Calculated properties

Q: What does PBEsol give for InLiO in P4/mmm?
A: The electronic density of states near the Fermi level (within about 0.2 eV) is 0.152 states/eV per atom and the average Fermi velocity is 7.792 10⁵ m/s.